Task: estimate the HSE06 hybrid DFT result for F on O's site next to Ti on Hf's site in HfSiO4 [I41/amd] (remark: some electrons of F_O–Ti_Hf(-4) may be the host's own; shallow levels aren't counted).
Answer: lowest stable net charge -4 e

Q: What does HSE06 hybrid DFT give for F substituting for Se in orthorhombic Sc2Se2Te [Immm]?
A: The (+/0) level relative to the valence band maximum is 1.32 eV and the (+/0) level's depth below the conduction band minimum is 0.02 eV.

Task: estimate the HSE06 hybrid DFT result for Sc substituting for Hf paired with Sc substituting for Hf in monoclinic ordered Hf0.5Zr0.5O2 [Pc] (ordered alloy phase).
Answer: metastable (0/-) level relative to the valence band maximum 1.64 eV, metastable (0/-) level's depth below the conduction band minimum 3.94 eV, metastable (-/2-) level relative to the valence band maximum 1.03 eV and metastable (-/2-) level's depth below the conduction band minimum 4.56 eV

Task: estimate the HSE06 hybrid DFT result for Li on Ca's site in Na2Ca3B5O8(SO4)2(OH)2Cl [C2/c] (site 4e at 0 0.39 0.25) (remark: further charges may be stable).
Answer: (0/-) level relative to the valence band maximum 0.83 eV and (0/-) level's depth below the conduction band minimum 6.68 eV

Task: estimate the r2SCAN+rVV10 result for the (11-2) face of monoclinic BaCuS4Ta [P21/m] (terminated by CuS over BaS).
Answer: displacement of surface copper atoms away from the middle of the slab -0.11 Å and displacement of surface sulfur atoms away from the middle of the slab 0.06 Å

Q: What does r2SCAN meta-GGA give for the (10-11) surface of Sc4NiPt2Zn [R-3m] (ending in half a plane of Zn over Sc)?
A: The specific surface energy is 1.42 J m⁻².

Task: estimate the r2SCAN+rVV10 with HSE06 band edges result for the H interstitial in rhombohedral Bi3SbTe6 [R-3m] (remark: further charges may be stable).
Answer: (+/-) level relative to the valence band maximum 0.63 eV and (+/-) level's depth below the conduction band minimum 0.09 eV

Task: estimate the r2SCAN+rVV10 result for the (10-10) face of trigonal Ca3Cu2Mg2Sb4 [P-3m1] (terminated by a half layer of Ca over MgCuSb2, from the bulk band edges).
Answer: E_vac − E_VBM 2.42 eV

Task: estimate the r2SCAN with HSE06 band edges result for F substituting for O in orthorhombic zirconium phosphate tungstate (8d (0.03, 0.17, 0.42), at the defect's most favourable chemical potentials) (remark: further charges may be stable).
Answer: defect formation energy ΔHD,q (q = +1, EF = EV) -2.15 eV, defect formation energy ΔHD,q (q = 0, EF = EV) 1.73 eV and defect formation energy ΔHD,q (q = -1, EF = EV) 6.61 eV

Q: What does r2SCAN with HSE06 band edges give for the H interstitial in stannite copper cadmium germanium selenide?
A: The (+/0) level relative to the valence band maximum is 0.84 eV and the (+/0) level's depth below the conduction band minimum is 0.01 eV.

Task: estimate the r2SCAN+rVV10 with HSE06 band edges result for H vacancy in C9H7AgN2 [P21] (site 2a at 0.45 0.34 0.78, in equilibrium with the phases into which the crystal would decompose).
Answer: defect formation energy ΔHD,q (q = 0, EF = EV) 2.29 eV and defect formation energy ΔHD,q (q = -1, EF = EV) 5.16 eV

Q: What does r2SCAN+U give for the (110) face of orthorhombic Fe2O5Sr3 [Cmmm] (terminated by a half layer of Sr over O, Sr and O)?
A: The displacement of surface strontium atoms away from the middle of the slab is -0.10 Å.

Q: What does r2SCAN meta-GGA give for the (0001) face of hexagonal zirconium [P63/mmc] (terminated by Zr over Zr)?
A: The mean E_surf is 1.63 J m⁻² and the mean direction-averaged surface stress (tensile positive) is 1.3 N/m.
Experimentally, Zr (α (hcp), P63/mmc) has a mean surface energy of 1.9 J/m².

Task: estimate the r2SCAN meta-GGA result for the (10-1) face of monoclinic GaLa2N3 [C2/c] (terminated by LaGa over LaN2).
Answer: specific surface energy 1.02 J m⁻²

Q: What does r2SCAN with HSE06 band edges give for a Ba-on-Sc antisite in monoclinic BaO10Sc2Si3 [P21/m] (remark: further charges may be stable)?
A: The luminescence band width at 300 K for capture of an electron by the defect with charge 0 is 0.82 eV.

Task: estimate the HSE06 hybrid DFT result for the (110) face of cubic ordered Cd0.25Zn0.75S [P-43m] (terminated by CdZnS2 over S, from the bulk band edges).
Answer: electron affinity χ 3.69 eV